Simulation summary

Calculations on Co4Al (I4/m) with r2SCAN yield a formation enthalpy of -0.12 eV/atom.
With HSE06, we obtain for K3Au3Sb2 (R-3m) a bulk modulus calculated with the HSE06 hybrid functional of 19 GPa, a HSE06 shear modulus G of 8 GPa and a modulus of elasticity (HSE06) of 22 GPa.